First-principles data

r2SCAN predicts that Ni2Ga3 (P-3m1) has a formation energy of -0.43 eV/atom.

r2SCAN+rVV10 predicts that K2HfTeO6 (Fm-3m, no. 225) has a formation energy of -2.36 eV/atom.

PBE predicts that Heusler LaCu2In has a formation energy of -0.28 eV/atom.

r2SCAN+rVV10 predicts that Al2TeS2 (I41md, no. 109) has a formation energy of -1.03 eV/atom.

r2SCAN predicts that K3VO4 (Pnma, no. 62) has a formation energy of -2.37 eV/atom.

PBE gives ThPo (Pm-3m, no. 221) a formation energy of -0.76 eV/atom.

PBE predicts that LaNi2 (P6/mmm, no. 191) has a formation energy of -0.32 eV/atom. In the lab, LaNi2 (phase not stated) shows a formation enthalpy of -59.9 kJ/mol.

r2SCAN predicts that Ni2SnTe2 (P63/mmc, no. 194) has a formation energy of -0.26 eV/atom.

r2SCAN predicts that CsScO2 (P21/c, no. 14) has a formation energy of -2.85 eV/atom.

r2SCAN+D4 predicts that GeSe (R-3m, no. 166) has a formation energy of -0.24 eV/atom. When GeSe (Pnma) is measured, the formation enthalpy is -50.3 kJ/mol (298.15 K).

r2SCAN+D4 predicts that B2S2O9 (C2, no. 5) has a formation energy of -1.76 eV/atom.

r2SCAN+rVV10 predicts that Cd2Br3 (P-3m1) has a formation energy of -0.74 eV/atom.

r2SCAN+rVV10 gives PdV2Se6 (C2/m, no. 12) a formation energy of -0.63 eV/atom.

r2SCAN gives Ca2MgO2Br2 (I4/mmm, no. 139) a formation energy of -2.69 eV/atom.

HSE06+D3 gives TlOCl (Pmmn) a formation energy of -0.74 eV/atom.

r2SCAN predicts that CuTiN2 (P63/mmc, no. 194) has a formation energy of -0.54 eV/atom.

r2SCAN+rVV10 gives Cu2MgO4 (P-1) a formation energy of -1.27 eV/atom.

r2SCAN+rVV10 gives LaRhH (Cmcm) a formation energy of -0.56 eV/atom.

rev-vdW-DF2 gives Pb6BeI14 (R3) (no spin) a formation energy of -0.58 eV/atom.

r2SCAN predicts that ErCr4Ga4Al4 (I4/mmm, no. 139) has a formation energy of -0.29 eV/atom.

r2SCAN+D4 predicts that LaBi2O4I (P4/mmm, no. 123) has a formation energy of -2.10 eV/atom.

PBE gives ThGa (Cmcm) a formation energy of -0.53 eV/atom.

r2SCAN predicts that HfPoSe (Pnma) has a formation energy of -1.11 eV/atom.

r2SCAN gives C15 PrMg2 a formation energy of -0.14 eV/atom.